First-principles data

Crystal	Symmetry	Theory	G [GPa]	E [GPa]	experimental value
Ni2Si	Pnma	DFT (LDA)	73	199	Young's modulus 160.88 GPa
Ta6V7	R-3m	DFT-r2SCAN	55	151	-
orthorhombic Mn2Pd5In	Pbam, no. 55	DFT-r2SCAN	58	155	-
Sr3HfSn12O16	P1	DFT-r2SCAN	16	41	-
tetragonal La2Rh4P3	I-4m2, no. 119	DFT-r2SCAN	64	168	-
hR24-tungsten triboride	-	r2SCAN+rVV10	256	600	-
Ca2NBr	R-3m	DFT-r2SCAN	40	99	-
monoclinic Ga3AsS3	Cm, no. 8	r2SCAN+rVV10	29	73	-
tetragonal Hf2Al	I4/mcm, no. 140	DFT-PBEsol	53	137	-
rhombohedral V3Cr4	R3m, no. 160	DFT-PBEsol	86	230	-
Zr7Pd16Ga8Po	Fm-3m	DFT-PBEsol	4	12	-
Li2CuW2O8	P-1	r2SCAN+U	53	134	-